DFT results

Calculations on triclinic Bi2O2(SO3) (P1) with r²SCAN yield a largest longitudinal e of 3.85 C/m², a largest longitudinal d of 52.2 pC/N, a largest shear d of 70.5 pC/N, a size of hydrostatic d of 44.3 pC/N, a largest longitudinal g of 130 mV m/N and a largest thickness coupling k2 of 43.0 %.
With r²SCAN+U and HSE06, we obtain for triclinic Cr4OF11 (P1) a largest longitudinal e of 0.08 C/m², a largest longitudinal d of 0.5 pC/N, a largest shear d of 1.0 pC/N, a size of hydrostatic d of 0.7 pC/N, a largest longitudinal g of 10.7 mV m/N and a largest thickness coupling k2 of 0.1 %.